{"compound": "CaZrO3 (calcium zirconium trioxide)", "space_group": "Cmcm", "method": "GW (G0W0 from r2SCAN)", "calculated lowest direct bandgap [eV]": 5.88, "quasiparticle renormalization factor Z at the VBM": 0.77, "Z(CBM)": 0.82, "calculated E_g^SOC [eV]": 5.86, "calculated lowest direct bandgap including spin-orbit interaction [eV]": 5.86}
{"compound": "DyHBr2", "space_group": "R3m", "method": "r2SCAN+rVV10 shifted to the HSE06 gap", "ordinary-ray index of refraction at a wavelength of 589 nm": 2.18, "index of refraction for c-polarized light (589 nm)": 2.09}